When the reaction Pt(MeCp)(CH3)3* + O* → Pt(cyclo[C(CH2)CHCHCHCH])(CH3)3* + OH* on Pt(111) is calculated with harmonic transition-state theory on optB88-vdW//rev-vdW-DF2 (remark: the same calculation in rev-vdW-DF2 missed its lab check on barriers), the log10 of the forward rate constant in s⁻¹ at 200 °C, per site at unit coverages is 5.4, the log10 of the forward rate constant in s⁻¹ at 300 °C, per site at unit coverages is 6.7 and the log10 of the forward rate constant in s⁻¹ at 400 °C, per site at unit coverages is 7.5. We ran harmonic transition-state theory on optB88-vdW//rev-vdW-DF2 on the SiBr2* → SiBr* + Br* elementary reaction on Si-terminated ZrSi2 ((021) facet, axes c < a < b) (remark: the same calculation in rev-vdW-DF2 missed its lab check on barriers) and found that its base-10 logarithm of the forward reaction rate constant in s⁻¹ at 200 °C is 10.4, its base-10 logarithm of the forward reaction rate constant in s⁻¹ at 300 °C is 10.8, its base-10 logarithm of the forward reaction rate constant in s⁻¹ at 400 °C is 11.0, its log10 of the site-normalized backward rate constant in s⁻¹ at unit coverages, 300 °C is 3.2 and its base-10 logarithm of the reactive sticking coefficient at 300 °C is 0.0. We ran harmonic transition-state theory on optB88-vdW//rev-vdW-DF2 on Si2H6* → SiH3SiH2* + H* on CsCl-type RuSi(110), Ru/Si termination, 3.1 PF3 per nm² precoverage (surface cell area 0.97 nm²) (remark: the same calculation in rev-vdW-DF2 missed its lab check on clean surfaces' barriers; an adsorbate has partly split; it may split as it lands) and found that its base-10 logarithm of the forward reaction rate constant in s⁻¹ at 200 °C is 4.8, its base-10 logarithm of the forward reaction rate constant in s⁻¹ at 300 °C is 6.2 and its base-10 logarithm of the forward reaction rate constant in s⁻¹ at 400 °C is 7.3. When fluorine loss from adsorbed TiF4 (TiF4* → TiF3* + F*) on the Si-terminated C54-TiSi2(111) slab carrying 3.7 preadsorbed N(CH3)2/nm² (surface cell area 1.36 nm²) is calculated with harmonic transition-state theory on RPBE//rev-vdW-DF2 (remark: the saddle has no imaginary mode on a rigid slab; the surface itself rearranges; the layer rearranges into a higher form than its reference, and a lower one may exist; may be too fast, as any rise to the separated fragments isn't counted), the base-10 logarithm of the forward reaction rate constant in s⁻¹ at 200 °C is -5.6, the base-10 logarithm of the forward reaction rate constant in s⁻¹ at 300 °C is -2.8, the base-10 logarithm of the forward reaction rate constant in s⁻¹ at 400 °C is -0.9 and the base-10 logarithm of the reaction probability per incident gas molecule at 300 °C, if not blocked by the layer is -17.8.